Computed values

We ran r²SCAN on V$_3$CSe (130) (Cmcm, #63) and found that its work function is 3.97 eV.
When Ni$_2$MgP (001) (Pnma, #62) (spin-paired calculation) is calculated with r²SCAN, the work function is 4.29 eV.
When In$_4$La$_9$ (101) (I4/m, #87) is calculated with r²SCAN, the work function is 2.73 eV.
We ran r²SCAN on PdRh$_3$ (203) (P4/mmm, #123) and found that its work function is 5.00 eV.